Calculated properties

With r2SCAN, we obtain for Gd2S3-type Y2O3 [Pnma] (+1.6% biaxial strain in the (001) plane) an energy difference ΔE with respect to the unstrained lattice of 5.815 meV per atom and a mean in-plane stress σ_∥ (positive = tensile) of 4.537 GPa. Calculations on Ca3Ga3Si2SbO14 [P321] (+1.5% biaxial strain in the (0001) plane) with SevenNet-l3i5 (machine-learned potential) yield an energy difference ΔE with respect to the unstrained lattice of 2.839 meV per atom and a mean in-plane stress σ_∥ (positive = tensile) of 2.321 GPa. With vdW-DF3-opt2, we obtain for Ga4BPAs4 [Imm2] (+2% biaxial strain in the (100) plane, other dimensions held) an energy difference ΔE with respect to the unstrained lattice of 8.512 meV per atom and a mean in-plane stress σ_∥ (positive = tensile) of 3.525 GPa. Calculations on RbMg4Sb3 [P4/mmm] (uniaxial strain ε = +1% along [001]) with PBE0 yield an energy difference ΔE with respect to the unstrained lattice of 0.379 meV per atom and a longitudinal stress in uniaxial tension (+) or compression (−) of 0.310 GPa. With MACE-MPA-0 (machine-learned potential), we obtain for Hf2ZrTiN4 [C2/m] (uniaxial strain ε = -2% along [100]) an energy difference ΔE with respect to the unstrained lattice of 4.436 meV per atom and a longitudinal stress in uniaxial tension (+) or compression (−) of -6.243 GPa. Calculations on Ba6Zn2HgIn3 [Immm] (+6.75% [010]/[100] shear strain) with MACE-MPA-0 (machine-learned potential) yield an energy difference ΔE with respect to the unstrained lattice of 10.97 meV per atom and a τ of 1.398 GPa. With CHGNet 0.3.0 (machine-learned potential), we obtain for LiAs3O8 [C2/m] (under biaxial strain of -3% in the (001) plane) an energy difference ΔE with respect to the unstrained lattice of 11.23 meV per atom and a mean in-plane stress σ_∥ (positive = tensile) of -4.751 GPa. With MACE-MPA-0 (machine-learned potential), we obtain for AlB4Sb3As2 [R3m] (+2.25% uniaxial strain along [11-20]) an energy difference ΔE with respect to the unstrained lattice of 2.655 meV per atom and a longitudinal stress in uniaxial tension (+) or compression (−) of 2.091 GPa.